DFT results

| formula | case | theory | remark | result |
|---|---|---|---|---|
| clean (110) surface of tungsten | pyrrole adsorbed, 1.13 nm² surface unit cell | transition-state theory on optB88-vdW//r²SCAN+rVV10 | not checked against measurements | Arrhenius E_des for intact molecular desorption at 250 °C 2.17 eV; decadic logarithm of the molecular desorption rate constant in s⁻¹ at 150 °C -7.2; decadic logarithm of the molecular desorption rate constant in s⁻¹ at 250 °C -2.2; decadic logarithm of the molecular desorption rate constant in s⁻¹ at 350 °C 1.1; decadic logarithm of the molecular desorption rate constant in s⁻¹ at 450 °C 3.5 |
| methylated amorphous SiO2 with 2.8 Si-CH3/nm² and 1.4 OH/nm² (model of SiOCH) | SnCl4 adsorbed, 1.45 nm² surface unit cell | transition-state theory on ωB97M-V//r²SCAN+rVV10 | not checked against measurements; one patch of a glass that a learned potential made; the slab may have a lower form | Arrhenius E_des for intact molecular desorption at 250 °C 0.50 eV; decadic logarithm of the molecular desorption rate constant in s⁻¹ at 150 °C 10.8; decadic logarithm of the molecular desorption rate constant in s⁻¹ at 250 °C 12.0; decadic logarithm of the molecular desorption rate constant in s⁻¹ at 350 °C 12.8 |
| amorphous HfO2 with 6.7 OH/nm² | tetrakis(dimethylamido)hafnium adsorbed on a full inhibitor layer of butylamine (bound by BuNH2 + OH* → C4H10N* + H2O; 4.2 per nm²), less one molecule per cell,, 1.19 nm² surface unit cell | transition-state theory on rev-vdW-DF2//r²SCAN+rVV10 | not checked against measurements; one patch of a glass that a learned potential made; the adsorbed precursor has a lower state, perhaps behind a barrier; with estimated vibrations | Arrhenius E_des for intact molecular desorption at 250 °C 0.64 eV; decadic logarithm of the molecular desorption rate constant in s⁻¹ at 150 °C 11.4; decadic logarithm of the molecular desorption rate constant in s⁻¹ at 250 °C 12.9 |
| a-Si3N4 surface bearing 4.3 NH2 groups and 4.3 NH groups per nm² | tricarbonyl(1,3-cyclohexadiene)ruthenium adsorbed, 1.16 nm² surface unit cell | transition-state theory on HSE06-D3(BJ)//r²SCAN+rVV10 | not checked against measurements; one patch of a glass that a learned potential made; the slab has a lower form | Arrhenius E_des for intact molecular desorption at 250 °C 0.79 eV; decadic logarithm of the molecular desorption rate constant in s⁻¹ at 150 °C 8.3; decadic logarithm of the molecular desorption rate constant in s⁻¹ at 250 °C 10.1; decadic logarithm of the molecular desorption rate constant in s⁻¹ at 350 °C 11.3; decadic logarithm of the molecular desorption rate constant in s⁻¹ at 450 °C 12.2 |
| amorphous Al2O3 with 7.2 OH per nm² | tricarbonyl(1,3-cyclohexadiene)ruthenium adsorbed, 1.11 nm² cell | transition-state theory on r²SCAN+rVV10 | not checked against measurements; one patch of a glass that a learned potential made; the slab has a lower form | Arrhenius E_des for intact molecular desorption at 250 °C 0.83 eV; log10 of the prefactor of molecular desorption in s⁻¹ at 250 °C 18.4; decadic logarithm of the molecular desorption rate constant in s⁻¹ at 150 °C 8.4; decadic logarithm of the molecular desorption rate constant in s⁻¹ at 250 °C 10.3; decadic logarithm of the molecular desorption rate constant in s⁻¹ at 350 °C 11.6; decadic logarithm of the molecular desorption rate constant in s⁻¹ at 450 °C 12.5 |
| bare Ru(0001) | RuO4 adsorbed on a full inhibitor layer of trimethylamine (bound by NMe3 → C3H8N* + ½ H2; 3.2 per nm²), 1.57 nm² cell | transition-state theory on rev-vdW-DF2//r²SCAN+rVV10 | not checked against measurements; with estimated vibrations | Arrhenius E_des for intact molecular desorption at 250 °C 3.67 eV; decadic logarithm of the molecular desorption rate constant in s⁻¹ at 150 °C -26.0; decadic logarithm of the molecular desorption rate constant in s⁻¹ at 250 °C -17.6; decadic logarithm of the molecular desorption rate constant in s⁻¹ at 350 °C -12.0 |